{"compound": "3C-SiC", "space_group": "F-43m", "system": "Cu replacing Si, 3C polytype, charge +1, spin 1, about C3v symmetry, nucleus: Si with 4 C at 1.88 to 1.89 Å, 3.06 Å from the atom with the most spin, mean of 3 alike", "method": "PBEsol on HSE06 geometries", "remark": "the isotropic part lacks core polarization", "isotropic hyperfine interaction with the ²⁹Si nucleus [MHz]": 5.67, "anisotropic ²⁹Si hyperfine constant b (A∥ = a + 2b) [MHz]": 0.11}